First-principles data

formula & symmetry & system & functional & remark & result \\
\hline
MoSe2 & - & sheet, -0.5% biaxial strain in its plane & DFT-PBE & without LO-TO splitting & highest zone-center phonon 345 cm-1 \\
TaAs & I41md & on the lattice of MoAs & SevenNet-0 (machine-learned potential) & - & elastic constant C44 41.98 GPa \\
TiSi$_3$O$_8$ & R3m & - & DFT-PBE & doubtful: it includes the strain energy of another functional's geometry & formation energy -2.73 eV/atom \\
GeSi$_2$N$_4$ & P2$_1$/m & - & PET-OMAD-S (machine-learned potential) & - & volume 11.1 Å³/atom \\
Pt$_3$PdSi$_2$ & Amm2 & +2% (010) biaxial strain & DFT-r2SCAN & - & density of states within about 0.4 eV of the Fermi level 0.183 states/eV per atom; energy relative to the unstrained cell 4.407 meV/atom; mean in-plane stress, positive in tension 2.065 GPa \\
TiGe2O6 & C2 & -1% biaxial strain in the (010) plane & DFT-PBE & - & energy relative to the unstrained cell 0.918 meV/atom; mean in-plane stress, positive in tension -0.616 GPa \\
Hf$_3$Al$_3$C$_5$ & P6$_3$/mmc & +1% (10$\bar{1}$0) biaxial strain & SevenNet-l3i5 (machine-learned potential) & - & energy relative to the unstrained cell 2.860 meV/atom; mean in-plane stress, positive in tension 3.758 GPa \\
CoNbAl6 & C2/m & on the lattice of TiNbAl6 & DFT (LDA) & - & mean distance to the nearest neighbour 2.635 Å; mean distance from the Co site to its 12 nearest neighbours 2.754 Å \\
Hg$_2$ClI & I4mm & - & DFT-r2SCAN & - & volume 33.4 Å³/atom \\
TiMoN$_2$ & P$\bar{6}$m2 & - & DFT-PBEsol & - & volume 9.6 Å³/atom \\
YAlN$_2$ & C2/m & - & PET-OMAD-S (machine-learned potential) & without LO-TO splitting & highest zone-center phonon 785 cm-1 \\
ZrMoC2 & P4/mmm & -1.5% biaxial strain in the (001) plane & DFT-r2SCAN & doubtful & energy relative to the unstrained cell 11.55 meV/atom \\
AlAs₃BIn & No. 8 & - & HSE06@PBE & - & theoretical band gap 1.02 eV \\
Hf$_2$ZrGeO$_8$ & Pmm2 & - & HSEsol & - & theoretical smallest direct gap 2.152 eV \\
ScGe$_2$SbTe$_5$ & P3m1 & +1.5% (0001) biaxial strain & GW (G0W0@PBEsol) & - & theoretical smallest direct gap 0.579 eV \\
Hf$_3$Ta$_2$Se$_8$Te$_2$ & P3m1 & at 0.5 GPa & r2SCAN+D3(BJ) & - & lattice constant a 3.665 Å; lattice constant c 31.48 Å; density 8.090 g/cm³; mean distance to the nearest neighbour 2.658 Å; shortest distance from Ta to its first shell of neighbours 2.624 Å; longest distance from Ta to its first shell of neighbours 2.625 Å \\